Simulation summary

At the r2SCAN meta-GGA level, La2Rh4GeAs3 (space group P-4m2) shows a plasma frequency of 3.58 eV, a rms Fermi velocity of 4.01 ×10⁵ m/s, a resistivity times mean free path of 16.3 ×10⁻¹⁶ Ω m², a lowest plasma frequency of 1.91 eV, a highest plasma frequency of 4.17 eV and a resistivity times mean free path along best axis of 12.1 ×10⁻¹⁶ Ω m².